Computed values

oxygen vacancy (V_O) in the vicinity of the GeO2/Ge(001) interface, 4.8 Å from interface 1 on the amorphous GeO2 side, bonded to 2 Ge atoms, EF at the valence-band top of Ge, relative to molecular O2
functional: HSE06
remark: one site in one model; not converged with the cell's size; not checked against measurements
formation energy of the +2 charge state: 5.29 eV

CH3 on C6H6-precovered (1.8 nm⁻²) Si-terminated tetragonal MoSi2(112), simulation cell of 1.65 nm² in the surface plane
functional: r2SCAN+rVV10//rev-vdW-DF2
remark: the same calculation in rev-vdW-DF2 missed its lab check on clean surfaces; an adsorbed state may be short-lived; the clean surface's cell may differ in width
adsorption energy difference from the bare surface (positive if weaker): 0.32 eV

polar orthorhombic ZrO2 (space group 29) with cation-site Eu at 6.25% and compensating O vacancies on 1.56% of the O sublattice, zero external stress, random alloy modelled by one Zr30Eu2O63 SQS
functional: PBEsol
remark: not checked against measurements
mean optical dielectric constant: 5.43

amorphous indium gallium oxide with an atomic In:Ga ratio of 3:1, O atom (neighbours Ga at 1.86 Å (which has 5 O), In at 2.02 Å (4 O), In at 2.20 Å (6 O)), pristine, quenched model 7, 1 eV broadening, energies calibrated against the measured ZnO peak
functional: r2SCAN with half a core hole
remark: such values missed their lab check; a learned potential made the glass
photon energy at which the O K-edge absorption cross section first reaches 0.25 Mb: 531.16 eV
intensity-weighted mean energy of the O K-edge absorption (528–548 eV): 538.68 eV
energy of the 1st of 3 peaks in the oxygen K-edge X-ray absorption spectrum: 533.5 eV
O K-edge absorption peak energy (2nd of 3 peaks): 536.7 eV
energy position of peak 3 of 3 in the O K-edge absorption spectrum: 540.5 eV

C in Fd-3m, O on C's site next to O on C's site, charge +1, spin 1/2, about Cs symmetry, nucleus: O with 2 C at 1.40 Å, part of the defect, 2.03 Å from the atom with the most spin
functional: DD-PBE0 on HSE06 geometries
¹⁷O isotropic hyperfine coupling constant: -215 MHz
uniaxial hyperfine constant b of the oxygen-17 nucleus (A∥ = a + 2b): -14.9 MHz
nuclear quadrupole coupling constant of ¹⁷O: -12.4 MHz
Voronoi spin population of the atom: 0.103 electrons

SnO2(110) (rutile), hydroxylated, with 4.7 terminal OH/nm² and 4.7 bridging OH/nm², surface O atom (bonded to H and Sn, and to Zn of the adsorbate; 0.1 Å above the adsorbate-free surface's top heavy atom) beside the adsorbed product of the step O-H* + ZnEt2 → O-ZnEt* + C2H6, adsorbate coverage of 0.78 per nm²
functional: r2SCAN on r2SCAN+rVV10 geometries
remark: the product may have lower forms
O Bader charge (ground state): -1.29 e
q_Bader(O) with the core hole (hole charge included): -0.82 e

the reaction Ni(iPr-amd)2* → Ni(iPr-amd)* + iPr-amd* on Ni/Si-terminated NiSi(111) precovered with 0.6 iPr-amd per nm², 1.54 nm² cell, iPr-amd: N,N'-diisopropylacetamidinate
functional: harmonic transition-state theory on r2SCAN+rVV10//rev-vdW-DF2
remark: the same calculation in rev-vdW-DF2 missed its lab check on clean surfaces' barriers; the surface itself rearranges; the layer rearranges into a higher form than its reference, and a lower one may exist; DFT didn't follow the whole path; may be too fast, as any rise to the separated fragments isn't counted
log10(k1/s⁻¹), forward step, T = 200 °C: -0.3
log10(k1/s⁻¹), forward step, T = 300 °C: 2.1
log10(k1/s⁻¹), forward step, T = 400 °C: 3.8
log10 γ (reaction probability per gas-phase collision with the surface, no blocking by the layer, 300 °C): 0.0

clean Mo(110), band of the symmetric Mo-N stretch of NH2 bonded to two Mo (2 modes per cell) at the reacting site after the step N2H4 → NH2* + NH2* (N2H4 dissociates at its N-N bond), lateral cell size 1.1 nm²
functional: r2SCAN+rVV10
remark: the product may have lower forms
bond length averaged over the stretching bonds: 2.176 Å
Cartesian IFC between the bonded atoms in the bond direction: 7.1 eV/Å²

(10-14) surface of MnCl2, reaction Mn* + 2 Cl* + 2 THF(g) → Mn vacancy + MnCl2(THF)2(g) at a top Mn atom (originally bonded to 5 Cl), lateral cell area of 1.58 nm²
functional: HSE06-D3(BJ)//r2SCAN+rVV10
remark: not checked against measurements
overall reaction energy, normalised to the number of atoms removed: 1.18 eV

amorphous In2O3, In atom (bonded to 6 O at 2.04 to 2.53 Å), defect-free, quenched sample 6
functional: r2SCAN with semicore states
remark: such values missed their lab check, which had only other elements; a learned potential made the glass; the sign means little, as η is near 1
quadrupole coupling constant C_Q of ¹¹⁵In: 221 MHz

MgO in Fm-3m, no. 225, Rh_Mg center, charge 0, spin 1/2, about D4h symmetry, nucleus: Mg with 6 O at 2.09 to 2.13 Å, 2.98 Å from the atom with the most spin, mean of 8 alike
functional: DD-PBE0 on HSE06 geometries
remark: the isotropic part lacks core polarization
isotropic hyperfine constant a(²⁵Mg): 0.47 MHz
anisotropic ²⁵Mg hyperfine coupling constant b (A∥ = a + 2b): -0.14 MHz

ethanethiol on the bare TaC(100) surface, molecular adsorbate, areal density 0.78 nm⁻²
functional: vdW-DF2
remark: the same calculation in r2SCAN+rVV10 missed its lab check
energy of adsorption, negative when adsorption is favorable: -0.76 eV

Zn4SeS3 in P-43m, no. 215, Ge_S center, ordered alloy
functional: G0W0 from r2SCAN + r2SCAN relaxation energies
remark: an unsure finite-size correction; the host's gap may be too narrow; not converged with the cell's size; not checked against measurements
charge-state transition level (+4/+1) referenced to the VBM: 0.57 eV

amorphous mixed oxide of indium, gallium and zinc in the atomic proportions 5:1:3, Ga atom (bonded to 4 O; 3.34 Å from the defect) at an O vacancy (charge +2; the missing O was bonded to 2 In and 1 Ga; nearest metals In at 1.4 Å, In at 2.5 Å, Zn at 2.9 Å, Ga at 3.0 Å and Zn at 3.3 Å)
functional: HSE06 on r2SCAN geometries
remark: such values missed their lab check; a learned potential made the glass; includes a lasting rearrangement of the glass; the sign means little, as η is near 1
⁷¹Ga quadrupolar coupling constant C_Q: -18.0 MHz

adsorbate-free β-phase Ga2O3(010), ordered monolayer of the amine C4H11N (R-NH2 → RNH2*, R = butyl), surface density 2.91 molecules per nm², 2 in each cell
functional: rev-vdW-DF2
remark: this kind of calculation missed its lab check; includes a rearrangement of the surface
monolayer thickness d between the uppermost atoms of the uncoated substrate and of the molecules, neglecting H: 4.0 Å

wurtzite ZnO in P63mc, no. 186, Pd_Zn center, charge 0, spin 1, about Cs symmetry, nucleus: O with 4 Zn at 1.98 to 2.00 Å, 3.06 Å from the atom with the most spin
functional: r2SCAN on HSE06 geometries
remark: in a test radical the isotropic part was over 25% off the all-electron value
¹⁷O isotropic hyperfine coupling constant: -6.22 MHz
uniaxial hyperfine constant b of the oxygen-17 nucleus (A∥ = a + 2b): -1.37 MHz

H-precovered InN(0001), reaction SiH2Cl2(g) + H* → SiH2Cl* + HCl(g) (exchange with a surface group; the molecule's Cl atom bonds to the surface group's H atom, and the rest of the molecule stays on the surface) at a surface In atom, 75% H coverage of the top-layer atoms, lateral cell area 1.30 nm²
functional: r2SCAN+rVV10
remark: not checked against measurements
ΔE_ads before reaction (negative if bound): -0.66 eV

a 2-atom Co cluster on α-cristobalite SiO2(101) with 2.4 OSiMe3 and 2.4 OH per nm², lowest flat-lying form
functional: r2SCAN+rVV10
remark: an atom lies within the surface
shortest Co-Co distance in the cluster: 2.20 Å
minimum distance to surface H atoms: 2.06 Å
Bader charge transfer from the cluster to the support (positive when the cluster loses electrons): 0.20 e
net Hirshfeld spin moment of the cluster: 4.0 μB
adhesion energy of the cluster to the support, without cluster relaxation energy (positive = attractive): 1.48 eV

Si0.5Ge0.5(100)-(2×1), with one H on each dimer atom, band of the umbrella of CH3 bonded to C (3 modes per cell) at the reacting site after the step Si-H* + Hf(NEtMe)4 → Si-Hf(NEtMe)3* + HNEtMe, 1.2 nm² cell
functional: r2SCAN+rVV10
remark: one random arrangement of the alloy; the product may have lower forms
intensity-weighted centroid of the harmonic frequencies: 1383 cm-1

otherwise clean GaP(110), reaction CH3* + H* → CH4(g) (recombinative desorption) at two bonded surface atoms (Ga-CH3 and P-H), 1.25 nm² cell
functional: rev-vdW-DF2//r2SCAN+rVV10
remark: not checked against measurements
energy of the separated products relative to the initial state: 0.08 eV
surface reaction energy before desorption of the gaseous product: -0.08 eV
ΔE for desorption of the volatile product: 0.16 eV

Al2SbAs in P-4m2, no. 115, S_Sb center, alloy with ordered site occupancies, growth conditions best suited to forming the defect, μ_S − μ_S(elemental) = -2.1 eV, μ_Sb − μ_Sb(elemental) = -0.48 eV
functional: r2SCAN+rVV10 with HSE06 band edges + a hydrogenic model with r2SCAN's band mass
remark: not checked against measurements
formation energy at the VBM for charge state 0: 1.06 eV

tetragonal TiSrO3 in I4/mcm, no. 140, Re_Ti center, charge state +3
functional: r2SCAN
remark: such values missed their lab check
O 1s ΔBE (initial state, defective minus perfect crystal, 6-atom average at 1.9 Å from the defect center): 1.22 eV
O 1s ΔBE (initial state, defective minus perfect crystal, 2-atom average at 4.3 Å from the defect center): 0.13 eV

hydroxylated (0001) slab of hexagonal La2O3 (OH coverage: 10.0 nm⁻²), Zr atom (in C7H12NOZr; bonded to O, N and 5 C, and to 3 O of the surface) of the adsorbed product of the step O-Zr(C5H5)(NMe2)2* + H2O → O-Zr(C5H5)(NMe2)(OH)* + HNMe2 (earlier: ZrCp(NMe2)3 binds at O-H and loses NMe2 as HNMe2), adsorbate coverage of 0.83 per nm²
functional: HSE06 ΔSCF on r2SCAN+rVV10 geometries
remark: not checked against measurements; one of several forms of this termination; the surface is metastable, as it has a lower form; the product may have lower forms; a little less sure, as it converged slowly; less sure for a transition metal in a compound
Zr 3d5/2 CLS relative to gas-phase ZrCp(NMe2)3 reference (Zr bonded to 3 N and 5 C): -0.75 eV

interfacial Cu in the Rh(111)/N-TaN(0001) coincidence interface (N-terminated TaN, WC structure type), one solute atom per 1.00 nm², with TaN strained 1.5% and 1.5% to fit a 16:13 surface-cell match at 13.9° rotation
functional: PBEsol
remark: the same calculation in r2SCAN missed its lab check; an idealized interface, with no sites tried inside the TaN; the fracture surfaces are metastable
Rice-Wang ΔW_sep per solute, solute retained on the cleaved Rh surface (< 0 embrittling): 0.12 eV

clean Co(0001), ordered monolayer of the carboxylic acid C12H25NO2 (R-COOH → RCOO* + ½ H2, R = 11-aminoundecyl)
functional: optB88-vdW on rev-vdW-DF2 geometries
remark: not checked against measurements; a small difference, which magnifies errors
reaction energy per additional molecule as coverage goes from 3.81 to 4.76 nm⁻² (negative if favourable): -2.8 eV
reaction energy per additional molecule as coverage goes from 4.76 to 5.44 nm⁻² (negative if favourable): -2.3 eV

rhombohedral perovskite AlLaO3, Hf_Al-N_O associate, charge +2, atom: Hf with 5 O at 2.01 to 2.03 Å and 1 N at 2.13 Å, part of the defect
functional: r2SCAN ΔSCF
remark: such values missed their lab check, which had only other elements; the frozen core may make Hf's shifts 10 to 20% too large
Hf 4f BE shift referenced to the hafnium-on-aluminum defect with charge +1: 0.22 eV
initial-state component of the Hf 4f XPS chemical shift, referenced to hafnium substituting for aluminum in the +1 charge state: 0.34 eV
final-state relaxation contribution to the Hf 4f BE shift (reference: Hf on the Al sublattice at charge +1): -0.12 eV

wurtzite AlN in P63mc, Sc on Al's site next to Y on Al's site, charge -1, spin 1/2, about C1 symmetry, nucleus: Al with 4 N at 1.87 to 1.90 Å, 5.31 Å from the atom with the most spin
functional: r2SCAN on HSE06 geometries
remark: the isotropic part lacks core polarization
a_iso(²⁷Al): 26.9 MHz
²⁷Al dipolar hyperfine coupling b (A∥ = a_iso + 2b): 1.15 MHz

amorphous In-Ga-Zn oxide (In:Ga:Zn = 2:3:1), O atom (neighbours Ga at 1.94 Å (which has 5 O), In at 2.07 Å (6 O), In at 2.16 Å (6 O); 3.02 Å from the defect) at interstitial H (charge -1; as H on metal; nearest metals In at 1.8 Å, Ga at 1.9 Å, In at 2.5 Å, Zn at 2.6 Å and In at 3.2 Å)
functional: HSE06 on r2SCAN geometries
remark: such values missed their lab check; a learned potential made the glass; usually not the lowest form at this charge
¹⁷O quadrupole coupling constant (C_Q): 2.93 MHz
η (EFG): 0.55

amorphous In-Ga-Zn oxide (In:Ga:Zn = 10:1:1), O atom (bonded to 3 In; to 4 In without the defect; 3.85 Å from the defect) at an O vacancy with one H 2.3 Å away (charge -1; as H on metal; the missing O was bonded to 3 In; the metals nearest to the vacant site are In at 1.5 Å, In at 1.9 Å, In at 2.3 Å, In at 3.1 Å and In at 3.5 Å)
functional: r2SCAN
remark: such values missed their lab check; a learned potential made the glass; it may ionize in a larger cell; metals trap two of the electrons, and in HSE06 such forms are almost never as stable as charge +1
¹⁷O quadrupole coupling constant (C_Q): 4.23 MHz
η (EFG): 0.27

gaseous Te(SiH3)Cl, name: chloro(silyl)tellurium
functional: binary-encounter-Bethe (BEB) theory on G0W0 levels//ωB97X-D3(BJ)
remark: not checked against measurements
Maxwell-averaged electron ionisation rate coefficient ⟨σv⟩ at Te = 2 eV: 6.9e-16 m³/s
Maxwell-averaged electron ionisation rate coefficient ⟨σv⟩ at Te = 3 eV: 4.7e-15 m³/s
Maxwell-averaged electron ionisation rate coefficient ⟨σv⟩ at Te = 5 eV: 2.6e-14 m³/s
Maxwell-averaged electron ionisation rate coefficient ⟨σv⟩ at Te = 10 eV: 1.2e-13 m³/s

layered hexagonal (held flat) AlN with Ca on 16.7% of the cation sites and Si on 16.7% of the cation sites, clamped to the wurtzite phase's (0001) plane at +3% biaxial strain, one quasi-random Al32Ca8Si8N48 cell
functional: LDA
remark: not checked against measurements
total energy relative to the wurtzite-structure film: 261.8 meV per formula unit

t-HfO2 (110) slab in vacuum (P42/nmc, 12 cation layers), pristine surface, indexed using lattice parameters 3.6, 3.6 and 5.2 Å
functional: r2SCAN+rVV10
remark: not checked against measurements; it may have no barrier to the lower form; only metastable; the k-mesh can miss a band edge
electron affinity from the bulk CBM, averaged over both surfaces: 2.79 eV